DFT results

r2SCAN+rVV10 predicts that an unsupported 8-cation-layer ZrO₂ (110) slab cleaved from the monoclinic P21/c phase (HCl uptake: 3 per 39 Å² per face) (remark: not checked against measurements) has an E_surf (mean of both faces, relative to the crystal and free HCl at 0 K) of -0.29 J/m2, an energy with respect to the bulk monoclinic (P21/c) phase and isolated HCl at 0 K of -88.0 meV per cation and an energy of adsorption on the initially bare film, per HCl (negative when energetically favoured) of -1.607 eV.

one-shot HSE06 on r2SCAN+rVV10 orbitals and geometries predicts that a free-standing (001) film of 6 cation layers cut from antipolar orthorhombic (Pbca) Hf0.5Zr0.5O2 (indexed on a 10.0 × 5.2 × 5.1 Å cell, Hf and Zr in alternate planes, at +3% biaxial strain, bare) (remark: not checked against measurements) has an E_surf (mean of both faces, relative to the equally strained crystal) of 1.49 J/m2, an energy with respect to strain-free monoclinic bulk (P21/c) of 581.6 meV per cation and an energy of the equally strained parent crystal relative to the unstrained bulk monoclinic (P21/c) phase of 149.0 meV per cation.

r2SCAN on r2SCAN+rVV10 geometries gives an unsupported 7-cation-layer HfO₂ (101) slab cleaved from the monoclinic P21/c phase (pristine surface) (remark: not checked against measurements) an E_surf (mean of both faces) of 1.87 J/m2, an energy measured from that of the bulk P21/c monoclinic structure of 679.4 meV per cation and a vacuum-level difference ΔE_vac between the two sides (absolute value) of 0.00 eV.

PBEsol on r2SCAN+rVV10 geometries predicts that a free-standing rutile (P42/mnm) TiO₂(101) slab with 6 cation layers (2×1 in-plane cell, uptake of 7 H₂O per face per 50 Å²) (remark: the same calculation in r2SCAN+rVV10 missed its lab check) has an E_surf (mean of both faces, relative to the crystal and free H2O at 0 K) of -1.02 J/m2 and an energy of adsorption on the initially bare film, per H₂O (negative when energetically favoured) of -0.958 eV.